DFT results

We ran r2SCAN+rVV10 on BaCo2Ga5 [Immm, #71] and found that its density of states within about 0.2 eV of the Fermi level is 0.518 states/eV per atom.